Calculated properties

Within r²SCAN+rVV10, La-doped wurtzite GaN with La on 8.33% of cation sites ((0001) film, -2% epitaxial strain, one Ga₄₄La₄N₄₈ SQS supercell) (remark: this method missed its lab check) is found to have an in-plane optical dielectric constant (perpendicular to c) of 5.70 and a high-frequency dielectric constant parallel to the c axis of 6.00. the gas-phase dissociative ionization e⁻ + TeCl(NMe2) → Te(NMe2)⁺ + Cl + 2 e⁻ was studied in ωB97M-V//ωB97X-D3(BJ) (remark: not checked against measurements; spin-contaminated), where its thermochemical reaction threshold ΔE(0 K) equals 10.26 eV. Au substituting for Si at the Σ5 (210)[001] symmetric tilt grain boundary in diamond-cubic Si (substituting for Si 1.9 Å from the boundary plane, charge 0, one solute atom per 0.99 nm²) was studied in r²SCAN (remark: not checked against measurements), where its solute segregation energy, referenced to a substitutional site in bulk Si (negative values favour segregation) equals -0.06 eV. boron-assisted abstraction MoF₅* + B* → MoF₄* + BF* on Mo(110) precovered with 23.2 B per nm² (supercell area of 1.12 nm²) was studied in harmonic transition-state theory on RPBE//rev-vdW-DF2 (remark: a ligand has nearly left the adsorbed molecule; the barrier may be too high, as the path starts above the reactants' lowest state; only an estimate, as no saddle converged), where its log10(kf/s⁻¹) at 200 °C, per site at unit coverages equals -1.8, its log10(kf/s⁻¹) at 300 °C, per site at unit coverages equals 0.8 and its log10(kf/s⁻¹) at 400 °C, per site at unit coverages equals 2.7. A C atom (in C2H5; bonded to 2 H and C, and to O of the surface) of reacted GaEt3 (split into C2H5Ga (on Ir and O), C2H5 (on O) and C2H5 (on Ir)) on Ir(111), with a quarter layer of O in fcc hollows (2×2) (coverage 0.98 per nm²) was studied in r²SCAN+rVV10 (remark: other products may be lower), where its d_min(C–H) equals 1.10 Å, its longest C–H bond length equals 1.11 Å, its bond length d(C-C) equals 1.51 Å, its interatomic distance of the C-O bond (adsorbate to substrate) equals 1.43 Å and its perpendicular height above the outermost heavy atom of the adsorbate-free substrate equals 1.8 Å. Within HSE06, a Si vacancy near the interface of SiO2 on 4H-SiC(11-20) (4H-SiC side of interface 2, depth 3.8 Å, site with 4 C neighbors) (remark: one site in one model; the defect moves or rebonds away from this site) is found to have a total spin magnetic moment (q = 0) of 2 μB, a smallest C-C interatomic distance across the vacant site (charge state 0) of 1.56 Å and a highest Hirshfeld atomic spin density, on C, q = 0 of 0.49 μB. The band of the antisymmetric C-H stretch of CH3 bonded to Si (4 modes per cell) at the reacting site after the step N-H* + SiMe3(NMe2) → N-SiMe2(NMe2)* + CH4 on β-Si₃N₄(0001) with 6.0 NH₂/nm² and 6.0 NH/nm² (1.5 nm² surface cell) was studied in rev-vdW-DF2 (remark: not checked against measurements; the product may have lower forms), where its infrared intensity I⊥ (per cell, field perpendicular to the surface plane) equals 18 km/mol. Sn at the coincidence interface of Mo(110) with Al-terminated α-Al2O3(0001) (one solute atom per 0.77 nm², matched at 11:4 surface cells, rotated by 7.1°, Al2O3 strained by 2.4% and -3.9%) was studied in PBEsol (remark: not checked against measurements; an idealized interface, with no sites tried inside the Al2O3; the cell's two interfaces act on each other across the thin layer), where its impurity segregation energy from substitutional solution in bulk molybdenum, energetically most favourable site (negative if bound) equals -1.14 eV. a neutral Mn atom interacting with a neutral La atom in vacuum (lowest electronic state found, relative to the separated-atom limit) was studied in scalar-relativistic Hartree-Fock (remark: not checked against measurements), where its pair interaction energy at an interatomic distance of 0.7 Å equals 663.2 eV, its pair interaction energy at an interatomic distance of 0.8 Å equals 403.8 eV, its pair interaction energy at an interatomic distance of 0.9 Å equals 245.4 eV, its pair interaction energy at an interatomic distance of 1 Å equals 152.1 eV, its pair interaction energy at an interatomic distance of 1.1 Å equals 97.19 eV and its pair interaction energy at an interatomic distance of 1.2 Å equals 63.87 eV. Within HSE06 on r²SCAN geometries, an O atom (bonded to 3 In and 1 Ga; 2.72 Å from the defect) at interstitial H (charge -1; as a hydroxyl; nearest metals In at 2.6 Å, Ga at 2.6 Å, Ga at 2.8 Å, In at 2.8 Å and In at 3.1 Å) in a-In–Ga–Zn–O with cation ratio In:Ga:Zn = 10:1:1 (remark: such values missed their lab check; a learned potential made the glass; it may ionize in a larger cell; metals trap two of the electrons, and in HSE06 such forms are almost never as stable as charge +1; includes a lasting rearrangement of the glass) is found to have an electric quadrupole coupling constant C_Q of the O-17 nucleus of -2.59 MHz. Within r²SCAN, interstitial P in diamond-cubic Ge (Fd-3m) (in the lowest form on its migration path) (remark: a rival form or path lies close; this method missed its lab check) is found to have a V_rel (q = +1, EF = VBM) of 27.0 Å³ and a relaxation volume ΔV_rel of the +1 charge state, Fermi energy at the conduction band edge of 34.5 Å³. Within transition-state theory on rev-vdW-DF2//r²SCAN+rVV10, MoCl5 adsorbed on a full inhibitor layer of acetylacetone (enol) (bound by Hacac + OH* → C5H7O2* + H2O; 3.0 per nm²) on hydroxylated ZrO₂(1̄11) in the monoclinic phase, with 4.5 bridging OH/nm² (1.33 nm² supercell, gas pressure 10 Pa) (remark: not checked against measurements; the adsorbed precursor is ionized, so this holds only at about one per cell; with estimated vibrations) is found to have a common logarithm of the fraction of sites occupied by the intact molecule at equilibrium at 400 °C, disregarding reactions of -9.7.